DFT results

Compound & Case & Method & Remark & Result \\
\hline
hydroxylated (101) face of α-cristobalite SiO2 with 4.9 OH nm⁻² present as single silanols & band of the Si-O stretch of O bonded to Hf and Si (mixed with the Hf-O stretch of O bonded to Hf and Si; one mode per cell) at the reacting site before the step Hf-O-H* + SiMe3(NMe2) → Hf-O-SiMe3* + HNMe2 (earlier: HfCl4 binds at O-H and loses Cl as HCl, then H2O replaces the grafted group's Cl with OH, releasing HCl (three times)), cell area 1.6 nm² & r2SCAN+rVV10 & - & average interatomic distance in the bonds that stretch 1.608 Å; Cartesian harmonic force constant k coupling the two atoms along their bond 26.6 eV/Å²; weight of the assigned motion in the band 52 % \\
(2×1)-reconstructed Si(100) surface with each dimer capped by one OH and one H and all OH on the same side of the row & band of the Si-H stretch of SiH bonded to three Si (one mode per cell) at the reacting site after the step O-H* + O-HfCl3* → (O)2HfCl2* + HCl (earlier: HfCl4 binds at O-H and loses Cl as HCl), cell area 1.2 nm² & rev-vdW-DF2 & the product may have lower forms & average interatomic distance in the bonds that stretch 1.506 Å \\
NH2/NH-terminated β-Si3N4(0001) (6.0 NH2 nm⁻², 6.0 NH nm⁻²) & band of the antisymmetric Si-N stretch of N bonded to Hf and two Si (one mode per cell) at the reacting site after the step N-H* + HfI4 → N-HfI3* + HI, cell area 1.5 nm² & rev-vdW-DF2 & the product may have lower forms & average interatomic distance in the bonds that stretch 1.715 Å \\